Calculated properties

Calculations on the point defect Mg_Ga in Ga2Na2GeO6 (space group C2/m, no. 12) (growth conditions most conducive to defect formation) with r²SCAN with HSE06 band edges (remark: further charges may be stable) yield a formation energy with the Fermi level at midgap of 0.75 eV. Calculations on the point defect N_O in MgCaP2O7 (space group P-1, no. 2) (Wyckoff 2i, x = 0.22, y = 0.89, z = 0.02, growth conditions giving the defect its lowest formation energy) with r²SCAN with HSE06 band edges yield a formation energy with the Fermi level at midgap of 1.03 eV. With r²SCAN with HSE06 band edges, we obtain for interstitial Ba in BaSi4O9 (space group P-6c2) (in the growth that favours it most) (remark: further charges may be stable) a formation energy with the Fermi level at midgap of 1.38 eV. Calculations on the point defect W_V in V8BaO21 (space group P-1, no. 2) (Wyckoff 2i, x = 0.46, y = 0.18, z = 0.08, growth conditions giving the defect its lowest formation energy) with r²SCAN with HSE06 band edges (remark: further charges may be stable) yield a formation energy with the Fermi level at midgap of -0.89 eV. Calculations on the point defect Y_Sc in ScY2N3 (space group P-3m1, no. 164) (growth conditions most conducive to defect formation) with r²SCAN with HSE06 band edges yield a formation energy with the Fermi level at midgap of -0.09 eV. Calculations on the point defect F_i in BaB2F8 (space group C2/m, no. 12) (growth conditions most conducive to defect formation) with r²SCAN with HSE06 band edges yield a formation energy with the Fermi level at midgap of -0.01 eV. With r²SCAN with HSE06 band edges, we obtain for the point defect Nb_Zr in ordered Zr0.5Ti0.5O2 (space group P2/c, no. 13) (growth conditions most conducive to defect formation) (remark: further charges may be stable) a formation energy with the Fermi level at midgap of -0.63 eV. With r²SCAN with HSE06 band edges, we obtain for Bi on Y's site in Y3BiO7 (space group P-1) (site 2i at 0.46 0.99 0.25, in equilibrium with the phases into which the crystal would decompose) (remark: further charges may be stable) a formation energy with the Fermi level at midgap of 0.25 eV. Calculations on Nb on Zr's site in Fr2ZrW3O12 (space group C2) (in the growth that favours it most) with r²SCAN with HSE06 band edges (remark: further charges may be stable) yield a formation energy with the Fermi level at midgap of -1.71 eV. Calculations on the point defect Ca_Mg in Mg3CaGeN4 (space group Cm, no. 8) (2a site at x = 0.79, y = 0, z = 0.15, in equilibrium with the competing phases the host would decompose into) with r²SCAN with HSE06 band edges yield a formation energy with the Fermi level at midgap of 0.67 eV. Calculations on vanadium replacing hafnium in Hf2CuLaN4 (space group Cmcm, no. 63) (host decomposition products as atomic reservoirs) with r²SCAN with HSE06 band edges yield a formation energy with the Fermi level at midgap of 1.82 eV. Calculations on the point defect Na_Ba in rock-salt BaO (growth conditions most conducive to defect formation) with r²SCAN with HSE06 band edges yield a formation energy with the Fermi level at midgap of -0.11 eV.